With RPBE, we obtain for Ge at the Rh(111)/TiN(111) coincidence interface with Ti-terminated TiN (one solute atom per 1.00 nm², with TiN strained -0.4% and -0.4% to fit a 16:13 surface-cell match at 13.9° rotation) (remark: the same calculation in r2SCAN missed its lab check; an idealized interface, with no sites tried inside the TiN; the conductor would break within itself first) a Rice-Wang change in cleavage work per impurity atom (negative when embrittling), impurity left on the TiN side of the cleaved interface of -0.04 eV.
With r²SCAN+rVV10, we obtain for Al at the coincidence interface of Ru(0001) with two sheets of graphene (one solute atom per 0.82 nm², matched at 13:16 surface cells, rotated by 13.9°, graphene strained by -1% and -1%) (remark: the same calculation in r2SCAN missed its lab check; an idealized interface, with no sites tried inside the graphene) a change in Griffith work of interfacial separation per solute atom (Rice-Wang, negative if embrittling), solute on the ruthenium fracture surface of -0.25 eV and a solute-induced change in work of separation, with the solute on the Ru side after fracture of -0.05 J/m².